First-principles data

| formula | space group | case | functional | remark | result |
|---|---|---|---|---|---|
| a-Al2O3 with a surface OH coverage of 7.2 per nm² | - | MoO2Cl2 adsorbed on a full inhibitor layer of isopropanol (bound by iPrOH + OH* → C3H7O* + H2O; 3.6 per nm²), less one molecule per cell,, supercell area of 1.11 nm² | HSE06-D3(BJ)//r²SCAN+rVV10 | not checked against measurements; one patch of a glass that a learned potential made; the slab has a lower form | ΔE_ads for the molecularly adsorbed state (negative = stable) -1.32 eV |
| polar orthorhombic (Pca21) Hf0.5Zr0.5O2 with Lu on 3.12% of the cation sites and Ta on 3.12% of the cation sites | - | cell and ions relaxed to zero stress, single Hf15Zr15LuTaO64 SQS cell, single-domain state, 1 along the long axis, 3 along P measured from the fluorite phase | r²SCAN+rVV10 | - | clamped-ion term e33^(0) 0.64 C/m2; piezoelectric tensor component e33, internal-displacement contribution -2.16 C/m2; clamped-ion elastic stiffness C33 438 GPa |
| β-silicon nitride | - | platinum interstitial (Pt_i), charge +1, spin 1/2, about Ci symmetry, nucleus: Si with 4 N at 1.71 to 1.77 Å, 2.82 Å from the atom with the most spin, mean of 2 alike | HSE | - | atomic spin population (Voronoi partitioning) -0.002 electrons; p-projected spin magnetization within the atom's PAW sphere -0.001 electrons |
| Au | Fm-3m | Ti on Au's site next to a vacancy of Au, in the lowest form on its migration path | RPBE | the same calculation in PBEsol missed its lab check | lowest principal elastic dipole moment (positive sign: defect expands the lattice) -7.4 eV; middle principal value of the elastic dipole tensor P_ij (positive = expands the crystal) -7.0 eV; highest principal component of the elastic dipole tensor, P_max (positive for expansion of the host) -7.0 eV |
| SiMe3F adsorbed on bare NiSi(010), in the setting Pnma, whose b is the shortest axis | - | coverage 0.89 per nm², reacted: split into SiC3H9 (on Si) and F (on Si), 1 Si-F bond opened | r²SCAN+rVV10 | not checked against measurements; the thin slab distorts; the surface is metastable, as it has a lower form; other products may be lower | energy change on reactive adsorption of the gas-phase molecule (negative if exothermic) -1.58 eV |
| gas-phase reaction CI2⁻ → CI⁻ + I | - | - | ωB97M-V//ωB97X-D3(BJ) | not checked against measurements | dissociation energy D_0 2.45 eV |
| antiphase boundary on (1 0 0) with displacement vector 1/3[0 0 1] in C11b WSi2 | - | - | PBEsol + Landauer transport | the same calculation in r2SCAN missed its lab check on pure metals' clean boundaries; sensitive to the cell, as the crystal has few channels | RA product 7.44 fΩ m²; mean reflection coefficient for electrons 50.2 %; ballistic Landauer conductance per unit area 0.06745 ×10¹⁵ S/m² |
| first transition state along the H3PO4-mediated Si–O hydrolysis pathway of an aqueous Si(OSiH3)2(OCH3)-OSiH3 cluster representing SiO2 | - | 3 further explicit waters, etchant at 1 mol/L, associative path; at this point: Si-O forms | B3LYP-D4/C-PCM | - | Si–O distance to the leaving group 1.677 Å; magnitude of the imaginary vibrational frequency 100 cm⁻¹; internuclear distance of the nascent Si–O bond 2.342 Å; entering group–reaction centre–leaving group angle 179 ° |
| (110)-cut slab of B1-GaN (Fm-3m) with 5 cationic layers and vacuum on both sides | - | unpassivated | one-shot HSE06 on r²SCAN+rVV10 orbitals and geometries | not checked against measurements; unsure, as the film's gap is nearly or fully closed in r2SCAN+rVV10; it may have no barrier to the lower form; only metastable | γ_surf (mean of both faces) 2.23 J/m2; E − E_bulk(wurtzite, P63mc) 1672.0 meV per cation |
| non-crystalline In–Ga–Zn oxide with [In]:[Ga]:[Zn] = 1:3:6 | - | O atom (bonded to 1 Ga and 2 Zn; 3.91 Å from the defect) at interstitial H (charge +1; as a hydroxyl; nearest metals Ga at 2.4 Å, Zn at 2.6 Å, Zn at 2.7 Å, Zn at 2.8 Å and Ga at 3.2 Å) | HSE06 on r²SCAN geometries | such values missed their lab check; a learned potential made the glass | C_Q (e²qQ/h) of ¹⁷O 5.57 MHz |
| silicon | - | indium–oxygen defect pair (In_Si–O_i), charge 0, spin 1/2, about Cs symmetry, nucleus: Si with 4 Si at 2.35 to 2.36 Å, 5.82 Å from the atom with the most spin | HSE | the isotropic part lacks core polarization | ²⁹Si principal hyperfine coupling constant (smallest in magnitude) -12.1 MHz; intermediate-magnitude principal value of the ²⁹Si hyperfine tensor -13.6 MHz; ²⁹Si principal hyperfine coupling constant of largest magnitude -28.4 MHz |
| free-standing (010) nanosheet of β-Ga2O3 (C2/m) containing 10 layers of cations | - | orientation given for a 12.2 × 3.0 × 5.8 Å bulk cell, each surface carrying 7 adsorbed H2O per 69 Å² | r²SCAN+rVV10 | not checked against measurements | interlayer spacing between cation layers 1 and 2 (numbered from the surface, averaged over both faces) 1.551 Å; interlayer spacing between cation layers 2 and 3 (numbered from the surface, averaged over both faces) 1.507 Å; interlayer spacing between cation layers 3 and 4 (numbered from the surface, averaged over both faces) 1.529 Å; interlayer spacing between cation layers 4 and 5 (numbered from the surface, averaged over both faces) 1.511 Å; interlayer spacing between cation layers 5 and 6 (numbered from the surface, averaged over both faces) 1.526 Å |
| bare Ag(111) surface | - | ordered monolayer of the thiol C8H18S (R-SH → RS* + ½ H2, R = octyl), 2-molecule cell, 5.56 molecules/nm² | rev-vdW-DF2 | this kind of calculation missed its lab check; without the metal adatoms that real thiolates bind; such tilts were far too large | mean θ_tilt (tail axis to surface normal) 14 ° |
| carbon | Fd-3m, cubic | C recoil, E_PKA = 35.7 eV, single run, coordination 4 C, 184-atom box, 0 K, recoil angle ≈3° to [111] and 3° to a PKA-to-neighbor bond vector, impact parameter b = 0.1 Å for C 1.5 Å ahead | r²SCAN | not checked against measurements; run without spin, though a magnetic state lies lower | total formation energy of the relaxed residual defects 16.64 eV |
| non-crystalline In–Ga–Zn oxide with [In]:[Ga]:[Zn] = 1:3:2 | - | O atom (neighbours Ga at 1.83 Å (which has 4 O), Ga at 1.87 Å (4 O), In at 2.30 Å (6 O)), pristine structure from quench run 3, 1 eV line broadening, absolute energy scale set by the measured peak of ZnO | r²SCAN with a full core hole | such values missed their lab check; a learned potential made the glass | O K-edge onset energy (σ = 0.25 Mb) 532.49 eV; center of gravity of the O K-edge absorption from 528 to 548 eV 538.51 eV; O K-edge XAS peak position (1st of 3 peaks) 534.8 eV; O K-edge photoabsorption peak location (no. 2 of 3) 537.6 eV; O K-edge absorption peak energy (3rd of 3 peaks) 540.6 eV |
| Co(CO)(NO) on Co/Si-terminated CoSi(100) with 15.4 preadsorbed Si atoms per nm² | - | A = 1.17 nm² | rev-vdW-DF2 | the surface itself rearranges; the layer rearranges into a higher form than its reference, and a lower one may exist | net Bader charge of the adsorbate -1.91 e; work function shift upon adsorption 0.32 eV; highest adsorbate normal-mode frequency (harmonic approximation) 1957 cm⁻¹ |